DFT results

We ran r2SCAN+rVV10 on monolayer CuBiP2S6 in the CuInP2S6 structure (uniform polarization reversal at fixed lattice, starting with the dipole pointing up, s is the path length over all atoms) (remark: not checked against measurements) and found that its energy relative to the start at s = 0.3 Å is 33.1 meV per 10-atom cell, its energy relative to the start at s = 0.69 Å is 123.9 meV per 10-atom cell, its energy relative to the start at s = 0.99 Å is 170.3 meV per 10-atom cell, its energy relative to the start at s = 1.39 Å is 186.7 meV per 10-atom cell, its energy relative to the start at s = 1.73 Å is 186.4 meV per 10-atom cell and its energy relative to the start at s = 2.01 Å is 176.5 meV per 10-atom cell.